Calculated properties

the (100) ZrWTe₈ surface [P422] (film thickness 19.8 Å) was studied in GGA-PBE, where its surface energy equals 0.15 J m-2.

The (010) surface of Li2TaNbO6 [Amm2] (13.3 Å film) was studied in DFT-LDA (remark: doubtful: it includes the strain energy of another functional's geometry), where its surface energy equals 0.41 J m-2.

Within EAM (force field), the (001) surface of Ni2Cu3 [C2/m] (10.6 Å film) is found to have a surface energy of 2.84 J m-2.

the (100) CuAl₆ surface [C2/m] (film thickness 16.8 Å) was studied in EAM (force field), where its surface energy equals 0.95 J m-2.